Within r²SCAN+rVV10, a vacuum-separated HfO2 (110) slab containing 6 cation planes and constructed from the tetragonal structure (space group P42/nmc) (top and bottom surfaces each with 1 O swapped for as many NH per 26 Å², Miller indices of the 3.6 × 3.6 × 5.2 Å cell) (remark: not checked against measurements) is found to have a parent-crystal ΔE vs. bulk monoclinic (P21/c) of 127.8 meV per cation.
Within r²SCAN+rVV10, a vacuum-separated Hf0.5Zr0.5O2 (001) slab containing 6 cation planes and constructed from the tetragonal structure (space group P42/nmc) (orientation referred to a 3.6 Å × 3.6 Å × 5.2 Å cell, cation planes alternately Hf and Zr, 1 surface O per 26 Å² on each face replaced with 2 F apiece) (remark: not checked against measurements) is found to have a parent-crystal ΔE vs. bulk monoclinic (P21/c) of 94.5 meV per cation.